DFT results

monoclinic Cs<sub>4</sub>AuCuAs<sub>2</sub> (#12), under an applied pressure of 4 GPa by DFT (r2SCAN) (remark: doubtful) => ε(0) 11.3
tetragonal In<sub>2</sub>AsBi (#122) by DFT-PBEsol => lowest zone-center optical phonon frequency (negative if imaginary) 28.81 cm⁻¹
GaAl6P3As4 (C2/m) by hybrid DFT (HSE06) => density of states N(E) averaged over approximately E<sub>F</sub> ± 0.4 eV 0.285 states/eV per atom
tetragonal ordered PbS<sub>0.6</sub>Te<sub>0.4</sub> (#119) by MVS (remark: doubtful) => electron effective mass m* 0.75 m_0
cubic NbMnRuIr (#216), (111) in-plane biaxial strain of +1% by LAK => density of states N(E) averaged over approximately E<sub>F</sub> ± 0.2 eV 0.159 states/eV per atom, avg. Fermi velocity v<sub>F</sub> 5.024 10⁵ m/s, spin polarization around the Fermi energy 6.94 %, largest atomic spin magnetic moment 3.992 μB
MgHg2TeSSe (No. 4) by DFT-PBEsol => K<sub>0</sub> 48 GPa
SrCa2In2As4 (C2/m) by PET-OMat-S (machine-learned potential) (remark: without LO-TO splitting) => highest phonon wavenumber at q = 0 (without LO–TO splitting) 210 cm⁻¹
tetragonal ordered Sn<sub>0.125</sub>Ge<sub>0.25</sub>Si<sub>0.625</sub> (#121) by DFT (r2SCAN) => lowest zone-center optical phonon frequency (negative if imaginary) 98.14 cm⁻¹